When Al3RuY3Si2 (P-62m, no. 189) is calculated with r²SCAN, the enthalpy of formation is -0.83 eV/atom.

We ran r²SCAN on Cu4CdLi5 (Cmmm, no. 65) and found that its enthalpy of formation is -0.03 eV/atom.

We ran GGA-PBEsol on Ta4GeSn3 (P-43m) and found that its enthalpy of formation is 1.50 eV/atom.

When Pt2SSe3 (P-3m1, no. 164) is calculated with PET-MAD-S 1.6 (machine-learned potential) (remark: doubtful: it includes the strain energy of another functional's geometry), the enthalpy of formation is -0.46 eV/atom.

When La3Sb2Te (P-3m1, no. 164) is calculated with GGA-PBEsol, the enthalpy of formation is -1.40 eV/atom.

When In2Ge2O7 (Fd-3m, no. 227) is calculated with HSE06, the enthalpy of formation is -1.66 eV/atom.

We ran GGA-PBEsol on VAuO3 (R-3, no. 148) and found that its enthalpy of formation is -1.41 eV/atom.

When WGeSi (F222, no. 22) is calculated with TM, the enthalpy of formation is -0.17 eV/atom.

When In2AsSb (Pmm2, no. 25) is calculated with PET-MAD-S 1.6 (machine-learned potential), the enthalpy of formation is -0.29 eV/atom.

When InTlFr2I6 (Fm-3m, no. 225) is calculated with r²SCAN+SOC, the enthalpy of formation is -1.24 eV/atom.

We ran HSE06 on Pt3ScMg2 (P4/mmm, no. 123) and found that its enthalpy of formation is -1.14 eV/atom.

We ran mBEEF on Mo4WRu3 (P4/mmm) and found that its enthalpy of formation is 0.22 eV/atom.

We ran HSE06 on RuZr2 (I4/mmm, no. 139) (remark: doubtful: it includes the strain energy of another functional's geometry) and found that its enthalpy of formation is -0.53 eV/atom.

When BaPO3 (Fm-3m, no. 225) is calculated with SCAN (remark: doubtful: it includes the strain energy of another functional's geometry), the enthalpy of formation is -2.16 eV/atom.

We ran r²SCAN+SOC on InPS3 (Immm) and found that its enthalpy of formation is -0.35 eV/atom.

When AlCr6Si (P4/mmm, no. 123) is calculated with GGA-PBEsol (remark: doubtful), the enthalpy of formation is -0.06 eV/atom.